1. tetragonal La$_2$RuNi$_3$Si$_4$ (space group P-4m2), Cu on the Ru site, 1 in 4: AM05 (remark: doubtful: it includes the strain energy of another functional's geometry) substitution energy E$_{sub}$ 0.8 eV
2. monoclinic SnHgAg2SSe3 (space group #8), Au incorporated on the Hg sublattice, 1-in-4 replacement: MS1 (remark: doubtful: it includes the strain energy of another functional's geometry) substitution energy E$_{sub}$ 1.0 eV